DFT results

Calculations on PuClF2 in Cmcm with r2SCAN+U yield a nearest neighbours (Pu–F) of 2.40 Å and a nearest neighbours (Pu–Cl) of 2.84 Å.

Calculations on SrMgIrZn in R3m with r2SCAN yield a bulk modulus of 57 GPa.

Calculations on CaCu3Ga2Sb2O12 in Pn-3 with r2SCAN yield an effective density of valence states at 300 K of 2e+21 per cm³, a distance to the next valence band of its spin of 0.00 eV and a distance to the valence top of the other spin of 0.30 eV.

Calculations on Nb4Re in R-3m with r2SCAN yield an interband ε2 (3 eV) of 21 and an interband ε2 (5 eV) of 21.

Calculations on Cs2LiMnCl6 in C2/m with r2SCAN+U+rVV10 yield a nearest neighbours (Mn–Cl) of 2.33 Å, a nearest neighbours (Li–Cl) of 2.51 Å and a nearest neighbours (Cs–Cl) of 3.51 Å.

With r2SCAN, we obtain for TiAgZnIn in P4mm a volume of 17 Å³ per atom.

With r2SCAN+rVV10, we obtain for TlSrIn2Br5 in Cmc2_1 an electrons per atom (filled shells, Br 4p) of 5.5 and a band centre from the valence band top (filled shells, Br 4p) of -2.49 eV.

Calculations on Ca3InSn3 in C2/m with r2SCAN yield a plasma frequency of 2.03 eV, a rms Fermi velocity of 3.39 ×10⁵ m/s, a resistivity times mean free path of 43.1 ×10⁻¹⁶ Ω m², a lowest plasma frequency of 1.62 eV, a highest plasma frequency of 2.24 eV and a resistivity times mean free path along best axis of 36.4 ×10⁻¹⁶ Ω m².

With r2SCAN+rVV10, we obtain for Cs2TaNiSe4 in C2/c a formation energy of -1.1 eV per atom.

With r2SCAN+U, we obtain for Ba3Fe2InO8 in P-3m1 a nearest neighbours (Fe–O) of 1.76 Å, a nearest neighbours (In–O) of 2.15 Å and a nearest neighbours (Ba–O) of 2.44 Å.

With r2SCAN, we obtain for IrTa(PO4)3 in P1 an electrons per atom (filled shells, Ir 5d) of 6.6, a band centre from the valence band top (filled shells, Ir 5d) of -3.32 eV, an electrons per atom (filled shells, Ta 5d) of 2.3, a band centre from the valence band top (filled shells, Ta 5d) of -6.32 eV, an electrons per atom (filled shells, P 3p) of 1.0 and a band centre from the valence band top (filled shells, P 3p) of -6.90 eV.

Calculations on Rb2Au2P2S6 in C2/m with r2SCAN+rVV10 yield a mean Bader basin volume (Rb) of 26.4 Å³, a mean Bader basin volume (Au) of 27.6 Å³, a mean Bader basin volume (P) of 11.0 Å³ and a mean Bader basin volume (S) of 28.2 Å³.

Calculations on Mg3AuIn in Pm-3m with r2SCAN yield an electrons per atom (filled shells, Au 5d) of 9.8, a band centre from the Fermi level (filled shells, Au 5d) of -5.15 eV, an electrons per atom (filled shells, In 5s) of 1.7, a band centre from the Fermi level (filled shells, In 5s) of -5.76 eV, an electrons per atom (filled shells, In 5p) of 3.5 and a band centre from the Fermi level (filled shells, In 5p) of -2.79 eV.

Calculations on AgAlSiSe4 in I-4 with r2SCAN+rVV10 yield an energy above hull of 0.0 meV/atom, a cohesive energy of 3.84 eV/atom and a density of 4.70 g/cm³.

With r2SCAN, we obtain for Ca3Cu2Si4 in C2/m a formation energy of -0.5 eV per atom.

With r2SCAN shifted to the HSE06 gap, we obtain for Y2SiO4S in Pbcm a refractive index at 589 nm (along a) of 2.10, a refractive index at 589 nm (along b) of 2.11 and a refractive index at 589 nm (along c) of 2.10.

With r2SCAN, we obtain for ScZrIn3 in P21/c a states at the Fermi level per eV per atom of its element (Sc 3d) of 0.78, a states at the Fermi level per eV per atom of its element (Zr 4d) of 1.14, a states at the Fermi level per eV per atom of its element (In 5s) of 0.032 and a states at the Fermi level per eV per atom of its element (In 5p) of 0.24.

Calculations on Rb2NaAuF6 in I4/m with r2SCAN yield an energy above hull of 16 meV/atom, a cohesive energy of 3.45 eV/atom, a density of 5.00 g/cm³ and a formation energy with spin-orbit coupling of -2.333 eV/atom.

Calculations on the 151Eu Mössbauer parameters of EuCu2SiS4 in I-42m with r2SCAN yield an isomer shift against EuF3 (Eu) of -13.1 mm/s, a quadrupole coupling (Eu) of 8.35 mm/s, a field gradient Vzz (Eu) of 6.64 ×10²¹ V/m² and a field gradient's asymmetry (Eu) of 0.00.

Calculations on CaPt5Si3 in Cmcm with r2SCAN yield a mean Bader charge (Ca) of 1.52 e, a mean Bader charge (Pt) of -1.06 e and a mean Bader charge (Si) of 1.26 e.

With r2SCAN, we obtain for Ca3Rh6Sn5 in Pmmn a volume of 21 Å³ per atom.

With r2SCAN, we obtain for Sr3Al2SbO9 in P-3m1 a log moment slope with log volume of 0.05 and a hydrostatic bulk modulus of 172 GPa.

With r2SCAN+rVV10, we obtain for K3OI in Pm-3m a distance to the next valence band of 0.00 eV.

With r2SCAN, we obtain for Ba3Y2OsO9 in P-3m1 a sizes of spin moments (with spin-orbit coupling, Os) of 0.85 μB and a net spin moment (with spin-orbit coupling) of 1.91 μB per formula unit.

Calculations on Mg3Zr2Ti2 in Cmmm with r2SCAN yield a net magnetic moment of 0.0 μB per atom.

With r2SCAN, we obtain for Na4Ga3Si3O12Cl in P-43n a r2SCAN gap without the coupling of 4.87 eV.

Calculations on RbSr2PuO5 in Immm with r2SCAN yield a distance to the next valence band of its spin of 0.12 eV.

With r2SCAN, we obtain for V7Ir6 in R-3m a formation energy of -0.3 eV per atom.

With r2SCAN, we obtain for ZrPt6Ga in P4/mmm a reflectance (450 nm) of 59 %, a reflectance (550 nm) of 56 %, a reflectance (633 nm) of 58 % and a reflectance (650 nm) of 59 %.

Calculations on Zr2Co2Si in C2/c with r2SCAN yield a unscreened plasma energy of free electrons of 2.72 eV, a least unscreened plasma energy over polarisations of 2.25 eV, a lowest plasmon of 17.60 eV, a plasmonic quality −ε1/ε2 at 633 nm of 0.13, a sunlight absorbed by an opaque piece of 41 % and a daylight through a 10 nm film of 22 %.

Calculations on NaTl3Pu2Se6 in C2/m with r2SCAN+rVV10 yield a largest spin moment within a sphere of 4.24 μB.

Calculations on Mg2Rh3In in P4/mmm with r2SCAN yield a shear modulus of 74.0 GPa, a Young's modulus of 189 GPa, a Poisson ratio of 0.28, a density of 8.52 g/cm³, a hydrostatic bulk modulus of 141 GPa and a universal anisotropy index of 0.20.